harmonic transition-state theory on rev-vdW-DF2 gives the reaction CN* → C* + N* on Si/Ti-terminated C54-TiSi2(131) (axes a < b < c) (remark: this method missed its lab check on barriers) a log10 of the forward rate constant in s⁻¹ at 200 °C of -1.7, a log10 of the forward rate constant in s⁻¹ at 300 °C of 0.9 and a log10 of the forward rate constant in s⁻¹ at 400 °C of 2.7.

harmonic transition-state theory on r2SCAN+rVV10//rev-vdW-DF2 predicts that the reaction CHCC* → CCC* + H* on Mo(111) (remark: the same calculation in rev-vdW-DF2 missed its lab check on barriers) has a log10 of the forward rate constant in s⁻¹ at 200 °C of 0.6, a log10 of the forward rate constant in s⁻¹ at 300 °C of 2.7, a log10 of the forward rate constant in s⁻¹ at 400 °C of 4.2 and a log10(k_rev/s⁻¹) at 300 °C, per site at unit coverages of 6.5.

harmonic transition-state theory on RPBE//rev-vdW-DF2 gives the elementary step CH3OH* → CH2OH* + H* on F-covered Ir(111) with 13.6 preadsorbed F atoms per nm² (simulation cell of 1.03 nm² in the surface plane) a log10 of the forward rate constant in s⁻¹ at 200 °C of 3.1, a log10 of the forward rate constant in s⁻¹ at 300 °C of 4.7, a log10 of the forward rate constant in s⁻¹ at 400 °C of 5.9 and a log10(k_rev/s⁻¹) at 300 °C, per site at unit coverages of 8.2.

harmonic transition-state theory on rev-vdW-DF2 predicts that the elementary step CN_ads → C_ads + N_ads at the Al-terminated Al3Ti(110) surface (remark: this method missed its lab check on barriers) has a log10 of the forward rate constant in s⁻¹ at 200 °C of 2.6, a log10 of the forward rate constant in s⁻¹ at 300 °C of 4.4, a log10 of the forward rate constant in s⁻¹ at 400 °C of 5.7 and a log10(k_rev/s⁻¹) at 300 °C, per site at unit coverages of 1.3.

harmonic transition-state theory on optB88-vdW//rev-vdW-DF2 gives the reaction BC* → B* + C* on Si-terminated PtSi(011) (axes b < a < c) (remark: the same calculation in rev-vdW-DF2 missed its lab check on barriers; the surface itself rearranges; a much lower path may exist) a log10 of the forward rate constant in s⁻¹ at 200 °C of -9.8, a log10 of the forward rate constant in s⁻¹ at 300 °C of -5.8, a log10 of the forward rate constant in s⁻¹ at 400 °C of -3.0 and a log10(k_rev/s⁻¹) at 300 °C, per site at unit coverages of 7.3.

harmonic transition-state theory on RPBE//rev-vdW-DF2 gives CH3CHCH2* dissociation to CH3CHCH* + H* on the TiN(100) surface exposing both N and Ti (remark: the reactant is unbound in this method, so this means little) a log10 of the forward rate constant in s⁻¹ at 200 °C of 0.2, a log10 of the forward rate constant in s⁻¹ at 300 °C of 2.4 and a log10 of the forward rate constant in s⁻¹ at 400 °C of 4.0.

harmonic transition-state theory on rev-vdW-DF2 gives the reaction CH3C(C)C(C)CH2* → CH3C(C)C(C)CH* + H* on Ru(10-11) (remark: this method missed its lab check on barriers) a log10 of the forward rate constant in s⁻¹ at 200 °C of 7.3, a log10 of the forward rate constant in s⁻¹ at 300 °C of 8.4, a log10 of the forward rate constant in s⁻¹ at 400 °C of 9.1 and a log10(k_rev/s⁻¹) at 300 °C, per site at unit coverages of 7.2.

harmonic transition-state theory on rev-vdW-DF2 gives splitting of Al(C2H5)I2* into AlI2* and C2H5* on Al-terminated γ-TiAl(110) (remark: this method missed its lab check on barriers; the saddle has no imaginary mode on a rigid slab) a log10 of the forward rate constant in s⁻¹ at 200 °C of 9.5, a log10 of the forward rate constant in s⁻¹ at 300 °C of 10.0, a log10 of the forward rate constant in s⁻¹ at 400 °C of 10.3, a log10(k_rev/s⁻¹) at 300 °C, per site at unit coverages of 11.0 and a log10 of the reactive sticking probability at 300 °C of 0.0.

harmonic transition-state theory on r2SCAN+rVV10//rev-vdW-DF2 predicts that CCCC(CF2)O(a) → CCCC(CF)O(a) + F(a) on the Al-terminated (001) face of θ-CuAl2 (remark: the same calculation in rev-vdW-DF2 missed its lab check on barriers) has a log10 of the forward rate constant in s⁻¹ at 200 °C of 8.9, a log10 of the forward rate constant in s⁻¹ at 300 °C of 9.6 and a log10 of the forward rate constant in s⁻¹ at 400 °C of 10.1.

harmonic transition-state theory on RPBE//rev-vdW-DF2 predicts that the reaction MoHCp2* → MoCp2* + H* on Mo/Si-terminated tetragonal MoSi2(110) has a log10 of the forward rate constant in s⁻¹ at 200 °C of 7.6, a log10 of the forward rate constant in s⁻¹ at 300 °C of 8.6, a log10 of the forward rate constant in s⁻¹ at 400 °C of 9.4 and a log10(k_rev/s⁻¹) at 300 °C, per site at unit coverages of 7.7.

harmonic transition-state theory on rev-vdW-DF2 predicts that dissociation of adsorbed SiH2I into adsorbed SiHI and an adsorbed H atom on Ni-terminated δ-Ni2Si(100) (axes b < a < c) (remark: this method missed its lab check on barriers; a pose with a barely broken bond is lower) has a log10 of the forward rate constant in s⁻¹ at 200 °C of 9.1, a log10 of the forward rate constant in s⁻¹ at 300 °C of 9.8 and a log10 of the forward rate constant in s⁻¹ at 400 °C of 10.4.

harmonic transition-state theory on rev-vdW-DF2 predicts that the surface step BH3* + Cl* → BH2* + HCl* on an Rh(111) slab carrying 4.0 preadsorbed Cl atoms per nm² (simulation cell of 1.01 nm² in the surface plane) (remark: this method missed its lab check on clean surfaces' barriers; only an estimate, as no saddle converged) has a log10 k_fwd (s⁻¹ per site, unit coverages) at 200 °C of 2.9, a log10 k_fwd (s⁻¹ per site, unit coverages) at 300 °C of 4.8 and a log10 k_fwd (s⁻¹ per site, unit coverages) at 400 °C of 6.1.

harmonic transition-state theory on RPBE//rev-vdW-DF2 predicts that the surface reaction Ta(NH)F2(ads) → Ta(HF)NF(ads) on N-terminated ε-TaN(10-11) has a log10 of the forward rate constant in s⁻¹ at 200 °C of -6.7, a log10 of the forward rate constant in s⁻¹ at 300 °C of -3.1, a log10 of the forward rate constant in s⁻¹ at 400 °C of -0.5 and a log10 of the reverse rate constant in s⁻¹ at 300 °C of 10.7.

harmonic transition-state theory on RPBE//rev-vdW-DF2 gives the elementary step Al(CH3)2ClI* + TaI4* → Ta(CH3)I4* + Al(CH3)ClI* on Al-terminated Al3Ta(110) (remark: only an estimate, as no saddle converged) a log10 k_fwd (s⁻¹ per site, unit coverages) at 200 °C of -14.0, a log10 k_fwd (s⁻¹ per site, unit coverages) at 300 °C of -9.5, a log10 k_fwd (s⁻¹ per site, unit coverages) at 400 °C of -6.4 and a log10(k_rev/s⁻¹) at 300 °C, per site at unit coverages of -1.5.

harmonic transition-state theory on RPBE//rev-vdW-DF2 predicts that dissociation of adsorbed CH3OH into adsorbed CH2OH and an adsorbed H atom on Si-terminated IrSi(011) (axes b < a < c) has a log10 of the forward rate constant in s⁻¹ at 200 °C of -3.9, a log10 of the forward rate constant in s⁻¹ at 300 °C of -1.1, a log10 of the forward rate constant in s⁻¹ at 400 °C of 0.8, a log10(k_rev/s⁻¹) at 300 °C, per site at unit coverages of 3.0 and a log10 of the reactive sticking probability at 300 °C of -14.6.

harmonic transition-state theory on optB88-vdW//rev-vdW-DF2 predicts that the RhCl(PF3)2* → RhCl(PF3)* + PF3* reaction on silicon-terminated MnP-type RhSi(011) (axes b < a < c) (remark: the same calculation in rev-vdW-DF2 missed its lab check on barriers; it probably has a faster way to split) has a log10 of the forward rate constant in s⁻¹ at 200 °C of 4.1, a log10 of the forward rate constant in s⁻¹ at 300 °C of 5.5, a log10 of the forward rate constant in s⁻¹ at 400 °C of 6.5, a log10(k_rev/s⁻¹) at 300 °C, per site at unit coverages of 6.9 and a log10 of the reactive sticking probability at 300 °C of 0.0.

harmonic transition-state theory on RPBE//rev-vdW-DF2 gives the reaction Ru(C2H4)Cl3* → RuCl3* + C2H4* on Al-terminated RuAl(100) (remark: the program warned about an electronic state) a log10 of the forward rate constant in s⁻¹ at 200 °C of 0.3, a log10 of the forward rate constant in s⁻¹ at 300 °C of 2.8 and a log10 of the forward rate constant in s⁻¹ at 400 °C of 4.5.

harmonic transition-state theory on r2SCAN+rVV10//rev-vdW-DF2 gives MoO2Br2* decomposition to MoO2Br* + Br* over Mo/N-terminated β-Mo2N(001) (remark: the same calculation in rev-vdW-DF2 missed its lab check on barriers; it probably has a faster way to split) a log10 of the forward rate constant in s⁻¹ at 200 °C of 10.8, a log10 of the forward rate constant in s⁻¹ at 300 °C of 11.1, a log10 of the forward rate constant in s⁻¹ at 400 °C of 11.4, a log10(k_rev/s⁻¹) at 300 °C, per site at unit coverages of 11.7 and a log10 of the reactive sticking probability at 300 °C of 0.0.

harmonic transition-state theory on RPBE//rev-vdW-DF2 gives the Si2H6* → SiH3SiH2* + H* step on ruthenium/silicon-terminated CsCl-type RuSi(110) (remark: an adsorbate has partly split; it probably has a faster way to split) a log10 of the forward rate constant in s⁻¹ at 200 °C of 8.8, a log10 of the forward rate constant in s⁻¹ at 300 °C of 9.7 and a log10 of the forward rate constant in s⁻¹ at 400 °C of 10.4.

harmonic transition-state theory on r2SCAN+rVV10//rev-vdW-DF2 gives the reaction CH3N(CH2)CH2* → CH3N(CH)CH2* + H* on Al/Rh-terminated RhAl(110) (remark: the same calculation in rev-vdW-DF2 missed its lab check on barriers) a log10 of the forward rate constant in s⁻¹ at 200 °C of 5.3, a log10 of the forward rate constant in s⁻¹ at 300 °C of 6.7, a log10 of the forward rate constant in s⁻¹ at 400 °C of 7.6 and a log10(k_rev/s⁻¹) at 300 °C, per site at unit coverages of 4.7.

harmonic transition-state theory on optB88-vdW//rev-vdW-DF2 gives CH3CH2CH2* → CH3CH2CH* + H* on Si-terminated HfSi(210) (b < c < a) (remark: the same calculation in rev-vdW-DF2 missed its lab check on barriers) a log10 of the forward rate constant in s⁻¹ at 200 °C of 5.7, a log10 of the forward rate constant in s⁻¹ at 300 °C of 6.9, a log10 of the forward rate constant in s⁻¹ at 400 °C of 7.8 and a log10(k_rev/s⁻¹) at 300 °C, per site at unit coverages of 3.6.

harmonic transition-state theory on r2SCAN+rVV10//rev-vdW-DF2 predicts that the surface reaction SiHCH2CHCH2_ads → CH2CHCH2_ads + SiH_ads at the Co/Si-terminated (100) surface of CoSi (remark: the same calculation in rev-vdW-DF2 missed its lab check on barriers; the slab's lower magnetic state isn't used) has a log10 of the forward rate constant in s⁻¹ at 200 °C of 2.1, a log10 of the forward rate constant in s⁻¹ at 300 °C of 4.0, a log10 of the forward rate constant in s⁻¹ at 400 °C of 5.3 and a log10(k_rev/s⁻¹) at 300 °C, per site at unit coverages of 6.5.

harmonic transition-state theory on RPBE//rev-vdW-DF2 gives the surface step SiH2OC(CH3)(CHC(CH3)(O))* → SiHOC(CH3)(CHC(CH3)(O))* + H* on the Cu(111) surface a log10 of the forward rate constant in s⁻¹ at 200 °C of 10.1, a log10 of the forward rate constant in s⁻¹ at 300 °C of 10.6, a log10 of the forward rate constant in s⁻¹ at 400 °C of 11.0 and a log10(k_rev/s⁻¹) at 300 °C, per site at unit coverages of 10.6.

harmonic transition-state theory on RPBE//rev-vdW-DF2 gives CH3CCHC* dissociation to CH2CCHC* + H* on the IrAl(110) surface exposing both Al and Ir a log10 of the forward rate constant in s⁻¹ at 200 °C of 2.2, a log10 of the forward rate constant in s⁻¹ at 300 °C of 3.8, a log10 of the forward rate constant in s⁻¹ at 400 °C of 4.9 and a log10(k_rev/s⁻¹) at 300 °C, per site at unit coverages of 5.6.